Calculations on the zirconium iron nitride Zr2FeN (No. 194) with WC yield a theoretical band-gap energy of 0.00 eV. Calculations on Al3CoCu2LiScTi (No. 6) with HSE06 yield a theoretical band-gap energy of 0.00 eV. Calculations on the silver thulium sulfide AgTmS2 (No. 166) with HSE06 (remark: doubtful: the cells may be in different spin or electronic states, so their differences needn't come from the stated change) yield a theoretical band-gap energy of 0.00 eV. With LDA, we obtain for the Hf-Fe-Zn compound Hf4FeZn3 (No. 123) (AFM, alternating (001) planes) a theoretical band-gap energy of 0.00 eV. With HSE03, we obtain for Pt4CuAl3 (P2/m) (on the lattice of Ag4CuAl3) a theoretical band-gap energy of 0.00 eV. Calculations on AsO6SbSr (No. 163) with HSE06 yield a theoretical band-gap energy of 5.02 eV. With DD-PBE0, we obtain for PAt3 (R-3) (+1.5% biaxial strain in the (0001) plane) a theoretical band-gap energy of 1.75 eV. With HSE06+D3(BJ), we obtain for C26H10N4Te4 (P-1) a theoretical band-gap energy of 0.38 eV. Calculations on pyrite-type GeN2 (No. 205) with HSEsol yield a theoretical band-gap energy of 3.80 eV. With HSE12, we obtain for Sr2Ca2Mg2P2BiSb (Cm) a theoretical band-gap energy of 1.53 eV. Calculations on the titanium bismuth arsenide Ti2BiAs (No. 166) (lattice fixed to that of Zr2BiAs) with PBEsol yield a theoretical band-gap energy of 0.00 eV. Calculations on Ni3Au4 (I4/mmm) (no spin) with mBEEF yield a theoretical band-gap energy of 0.00 eV. With r²SCAN, we obtain for the strontium palladium germanide SrPdGe3 (No. 107) a theoretical band-gap energy of 0.00 eV. As measured, SrPdGe3 (I4mm) has a band gap of 0 eV (BaNiSn3 type, a metal, no gap). With HSE06, we obtain for Ruddlesden-Popper barium orthostannate (+4.5% shear deformation between [110] and [001]) a theoretical band-gap energy of 4.44 eV. Calculations on C3GeSi3Sn (No. 156) (uniaxial strain ∥ [0001]: -2%) with M06-SX yield a theoretical band-gap energy of 0.00 eV. With vdW-DF3-opt1, we obtain for BaSr5O6 (C2/m) a theoretical band-gap energy of 2.93 eV.